First-principles data

With DFT-LDA, we obtain for Nb4MnRu (Pmma) (remark: doubtful: it includes the strain energy of another functional's geometry) a formation enthalpy of -0.08 eV atom⁻¹. Calculations on Al6RuRh5 (Cmmm) with PET-OMat-S (machine-learned potential) yield a formation enthalpy of -1.05 eV atom⁻¹. Calculations on Sr2SnBr8 (C2/m) with PET-MAD-S 1.6+D3(BJ) (machine-learned potential) yield a formation enthalpy of -1.81 eV atom⁻¹. With r2SCAN+rVV10, we obtain for ZnMgBa2N (P4/mmm) a formation enthalpy of -0.34 eV atom⁻¹. With DFT-LDA, we obtain for Al6NiRu3 (Amm2) (remark: doubtful: it includes the strain energy of another functional's geometry) a formation enthalpy of -0.63 eV atom⁻¹. With r2SCAN+rVV10, we obtain for germanium(IV) oxide (GeO2) (C2/m) (remark: doubtful: it includes the strain energy of another functional's geometry) a formation enthalpy of -1.68 eV atom⁻¹. Experimentally, GeO2 (amorphous) has a formation enthalpy of -128.3 kcal/mol, or -1.855 eV/atom (298 K, glass). With r2SCAN+rVV10, we obtain for Sn2AlTaO6 (R-3) a formation enthalpy of -2.51 eV atom⁻¹. Calculations on Al2NiIr2MnZr2 (Fmm2) with MACE-MPA-0 (machine-learned potential) yield a formation enthalpy of -0.66 eV atom⁻¹. With SevenNet-l3i5 (machine-learned potential), we obtain for Ni3Ge (Fm-3m) a formation enthalpy of -0.24 eV atom⁻¹. When Ni3Ge (Pm-3m) is measured, the formation enthalpy is -117 kJ/mol. With WC, we obtain for GaBiSe4 (Cmmm) a formation enthalpy of -0.03 eV atom⁻¹. Calculations on Pt3Co4Nb2 (P-3m1) with GGA-PBEsol yield a formation enthalpy of -0.21 eV atom⁻¹. Calculations on ZnPb2Te3 (Immm) with r2SCAN+rVV10 yield a formation enthalpy of -0.36 eV atom⁻¹. Calculations on Al5CoHf (P4/mmm) with HSE (remark: doubtful: it includes the strain energy of another functional's geometry) yield a formation enthalpy of -0.43 eV atom⁻¹. With HSE, we obtain for W2VCo2Si4 (P3m1) a formation enthalpy of 0.03 eV atom⁻¹. With GGA-PBEsol, we obtain for Ga5In2As6Sb (R3m) a formation enthalpy of -0.22 eV atom⁻¹. With SG4, we obtain for GaAlSSe2 (P43) a formation enthalpy of -0.67 eV atom⁻¹.